Q: What does PBEsol on HSE06 geometries give for a Li interstitial defect adjacent to substitutional Pt (Li_i–Pt_Si) in diamond cubic silicon (No. 227) (charge 0, spin 1/2, about C1 symmetry, nucleus: Si with 4 Si at 2.35 to 2.36 Å, 5.96 Å from the atom with the most spin, mean of 2 alike) (remark: the ground state is unsure; the isotropic part lacks core polarization)?
A: The Si-29 contact hyperfine constant is -29.6 MHz and the ²⁹Si dipolar hyperfine coupling T (A∥ = a_iso + 2T) is -3.73 MHz.

Q: What does DD-PBE0 on HSE06 geometries give for a Si-on-C antisite (Si_C) in 3C-silicon carbide (No. 216) (3C polytype, charge +1, spin 1/2, about Cs symmetry, nucleus: Si with 3 C at 1.85 Å and 1 Si at 2.24 Å, 2.24 Å from the atom with the most spin) (remark: the isotropic part lacks core polarization)?
A: The Si-29 contact hyperfine constant is -3.11 MHz and the ²⁹Si dipolar hyperfine coupling T (A∥ = a_iso + 2T) is -22.5 MHz.